DFT results

Crystal	Space group	System	Method	E_vac − E_VBM [eV]	measured
R8 Ge	R-3, No. 148	(10-10)-oriented surface, 9.3 Å film, hydrogen-capped	DFT (PBEsol)	4.42	-
GaN	-	(10-10)-oriented surface, 8.3 Å film	DFT (PBEsol)	5.74	GaN (P63mc): ionisation energy 7.5 eV (p-type; sum of electron affinity and band gap)